When monoclinic ordered W0.4Mo0.6S1.2Se0.8 in No. 8 is calculated with MACE-MPA-0+D3(BJ) (machine-learned potential), the lowest optical phonon at the zone centre (negative if imaginary) is 57.43 cm⁻¹.
When orthorhombic ordered Zr0.4Ti0.6N in No. 71 is calculated with PBEsol, the lowest optical phonon at the zone centre (negative if imaginary) is 149.6 cm⁻¹.
When rhombohedral Ca1 Ni2 Sb2 Zr1 in No. 160 is calculated with SevenNet-l3i5 (machine-learned potential), the lowest optical phonon at the zone centre (negative if imaginary) is 84.63 cm⁻¹.
When tetragonal Cr8 V1 in No. 139 is calculated with PBEsol, the lowest optical phonon at the zone centre (negative if imaginary) is 187.1 cm⁻¹.
When BaNiCu2 in R3m is calculated with SevenNet-0 (machine-learned potential), the lowest optical phonon at the zone centre (negative if imaginary) is 53.77 cm⁻¹.
We ran PBEsol on orthorhombic Co6 Ga5 Ge1 in No. 65 and found that its lowest optical phonon at the zone centre (negative if imaginary) is 104.2 cm⁻¹.
When orthorhombic Ba2 Cd1 P2 in No. 36 is calculated with PET-OMAD-S (machine-learned potential), the lowest optical phonon at the zone centre (negative if imaginary) is 60.22 cm⁻¹.
When tetragonal Co1 Cu3 Ni1 in No. 107 is calculated with EAM (force field), the lowest optical phonon at the zone centre (negative if imaginary) is 108.0 cm⁻¹.
When monoclinic Ge1 Ni1 Ta2 in No. 11 is calculated with PET-OMat-S (machine-learned potential), the lowest optical phonon at the zone centre (negative if imaginary) is 65.95 cm⁻¹.
When cubic Au1 Ge1 La2 in No. 225 is calculated with PBEsol, the lowest optical phonon at the zone centre (negative if imaginary) is 45.10 cm⁻¹.
We ran EAM (force field) on rhombohedral Al2 Co1 Fe4 in No. 166 and found that its lowest optical phonon at the zone centre (negative if imaginary) is 150.2 cm⁻¹.
When tetragonal Fe4 Ni5 in No. 139 is calculated with EAM (force field), the lowest optical phonon at the zone centre (negative if imaginary) is 210.8 cm⁻¹.
We ran PET-OMat-S (machine-learned potential) on monoclinic Ga3 Hf3 Zn1 in No. 12 and found that its lowest optical phonon at the zone centre (negative if imaginary) is 55.05 cm⁻¹.
We ran PET-MAD-S 1.6 (machine-learned potential) on tetragonal Au4 Cu1 in No. 139 and found that its lowest optical phonon at the zone centre (negative if imaginary) is 47.74 cm⁻¹.
We ran optB88-vdW on cubic Ir1 Ru1 Sc1 Zr1 in No. 216 and found that its lowest optical phonon at the zone centre (negative if imaginary) is 156.8 cm⁻¹.
We ran PET-OMat-S+D3(BJ) (machine-learned potential) on BaSrSi in Pnma and found that its lowest optical phonon at the zone centre (negative if imaginary) is 51.93 cm⁻¹.
When tetragonal Ni2 Pt1 Rh1 in No. 99 is calculated with PET-OMat-S (machine-learned potential), the lowest optical phonon at the zone centre (negative if imaginary) is 109.1 cm⁻¹.
When monoclinic Co3 Ni6 Pd1 in No. 11 is calculated with MACE-MPA-0 (machine-learned potential), the lowest optical phonon at the zone centre (negative if imaginary) is 107.3 cm⁻¹.
When orthorhombic Ge1 Ni1 Si1 Ti1 in No. 31 is calculated with SevenNet-0 (machine-learned potential), the lowest optical phonon at the zone centre (negative if imaginary) is 43.29 cm⁻¹.
When trigonal Ca1 Cl6 Cs1 Sb1 in No. 149 is calculated with MACE-MPA-0 (machine-learned potential), the lowest optical phonon at the zone centre (negative if imaginary) is 39.56 cm⁻¹.
We ran MACE-MPA-0 (machine-learned potential) on tetragonal Ga1 Ni2 Sb1 Zr2 in No. 122 and found that its lowest optical phonon at the zone centre (negative if imaginary) is 115.1 cm⁻¹.
We ran PBEsol on monoclinic Ag3 Al3 Co2 in No. 8 and found that its lowest optical phonon at the zone centre (negative if imaginary) is 34.08 cm⁻¹.
When monoclinic Mo3 S5 Te1 in No. 8 is calculated with rVV10, the lowest optical phonon at the zone centre (negative if imaginary) is 97.04 cm⁻¹.
We ran PBEsol on tetragonal ordered Nb2W0.5Mo2.5 in No. 123 and found that its lowest optical phonon at the zone centre (negative if imaginary) is 52.21 cm⁻¹.
When ZrCo6Si6 in P6/mmm is calculated with MACE-MPA-0 (machine-learned potential), the lowest optical phonon at the zone centre (negative if imaginary) is -46.05 cm⁻¹.
When InPbClI2 in Cmcm is calculated with rVV10, the lowest optical phonon at the zone centre (negative if imaginary) is 19.49 cm⁻¹.
When tetragonal N4 Nb1 Ti4 in No. 87 is calculated with PBEsol, the lowest optical phonon at the zone centre (negative if imaginary) is 204.0 cm⁻¹.
When MnFe3Ni in R3m is calculated with MEAM (force field), the lowest optical phonon at the zone centre (negative if imaginary) is 63.17 cm⁻¹.
When orthorhombic La2 Ni1 Y1 in No. 62 is calculated with MACE-MPA-0 (machine-learned potential), the lowest optical phonon at the zone centre (negative if imaginary) is 43.13 cm⁻¹.
We ran rVV10 on trigonal S5 Te1 Zr3 in No. 157 and found that its lowest optical phonon at the zone centre (negative if imaginary) is 62.64 cm⁻¹.
We ran EAM (force field) on TaPtNiCu in I-4m2 and found that its lowest optical phonon at the zone centre (negative if imaginary) is 113.6 cm⁻¹.
We ran PBEsol on MnNi2Al3 in P4/mmm and found that its lowest optical phonon at the zone centre (negative if imaginary) is 144.8 cm⁻¹.